First-principles data

the aqueous oxidation of the In-As bond of InCl2(H2O)-AsH2 (a cluster model of InAs) by H2O2 (3 further explicit waters, etchant at 1 mol/L, an alternative to the lowest path found, multistep oxidation) was studied in LC-ωPBE-D3(BJ)/SMD//B3LYP-D4 (remark: this method missed its lab check; rough, as a constrained structure stands in for a saddle; the metal has fewer neighbors than in many solids, so may react far more easily than its film; the metal may hold too few waters; ωB97M-V's barriers on metals are below measured ones), where its effective activation Gibbs energy at 25 °C (maximum rise above the lowest preceding minimum, reactants included) equals 142.4 kJ mol⁻¹.
Within r2SCAN+rVV10, the removal of one surface atom as Mo(g) on S/Mo(100) with 7.6 S atoms nm⁻² adsorbed on the originally clean surface (cell area 0.79 nm²) (remark: not checked against measurements; an upper bound; r2SCAN+rVV10's magnetism here may be an artefact) is found to have an energy required for removal at the least strongly held site found, any ligands being taken from the surface of 5.96 eV.
the tetragonal (P42/nmc) phase of HfO$_{2}$ doped with Al on 6.25% of cation sites, with 1.56% of the O sites vacant for charge compensation (lattice-matched to the polar phase's (001) plane under 0% biaxial strain, own minimum-energy orientation, cation disorder from a single Hf$_{30}$Al$_{2}$O$_{63}$ SQS) was studied in DFT (PBEsol) (remark: the same calculation in r2SCAN+rVV10 missed its lab check; the tetragonal cell is distorted, and is tetragonal only on average), where its mean strain-clamped static permittivity, electronic plus ionic equals 29.8, its static permittivity normal to the film at fixed strain, with its fourfold axis in the film's plane equals 35.1, its minimum principal static dielectric constant (clamped, constant strain) equals 21.4, its median principal value of the static relative permittivity tensor, constant strain equals 32.3 and its highest principal component of the static clamped-strain permittivity equals 35.7.
Within PBE0-D3(BJ)//ωB97X-D3(BJ), the gas-phase dissociative ionization e⁻ + TaCl4I → TaCl4 + I⁺ + 2 e⁻ (remark: not checked against measurements; includes a large, rough spin-orbit shift) is found to have a thermodynamic threshold energy at 0 K of 12.58 eV.